Calculated properties

According to RPBE on rescaled PBEsol geometries, a foreign Mg atom on the (111) crystal face of copper (Cu) (Fm-3m, No. 225) (unreconstructed, with the A step (close-packed, with a square microfacet), on the vicinal (557) surface with terraces 12.4 Å wide, one Mg per 7.6 Å of step, relative to Mg in place of a top-layer Cu atom in the terrace's middle) (remark: not checked against measurements) has a site energy for substitution of a step-edge Cu atom of -0.10 eV, a site energy for substitution of a top-layer Cu atom at the foot of the step of 0.03 eV, an energy of the adatom site at the step, with the extra Cu atom at its bulk chemical potential of 0.02 eV and a site energy as a terrace adatom (extra Cu atom referenced to the bulk) of 0.48 eV.

At the r2SCAN (VASP) level, Cu on Cd's site at the I2 stacking fault on (0001) in CdSe (P63mc) (charge -1, relative to its site in the bulk on the polar fault's lower-energy side) (remark: not checked against measurements; uncertain by about 0.01 eV from the potential step across the fault) shows a site energy ΔE in a cubic stacking environment, 0.4 Å from the centre of the planar defect towards the cation-terminated face of 0.003 eV, a site energy at 3.1 Å from the fault center toward the anion face (cubic stacking) of 0.030 eV, an E_seg (hexagonal stacking, 4.0 Å from the fault midplane toward the cation face) of -0.004 eV and an E_seg (hexagonal stacking, 11.1 Å from the fault midplane toward the cation face) of 0.000 eV.

According to DFT-PBEsol, the solute Ag on the (111) surface of Ir (Fm-3m) (unreconstructed, with the B step (close-packed, with a triangular microfacet), on the vicinal (332) surface with terraces 12.5 Å wide, one Ag per 8.1 Å of step, relative to Ag in place of a top-layer Ir atom in the terrace's middle) (remark: not checked against measurements) has a site energy for substitution of a step-edge Ir atom of -0.59 eV, a site energy for substitution of a top-layer Ir atom at the foot of the step of 0.95 eV, an energy of the adatom site at the step, with the extra Ir atom at its bulk chemical potential of -0.59 eV and a site energy as a terrace adatom (extra Ir atom referenced to the bulk) of -0.05 eV.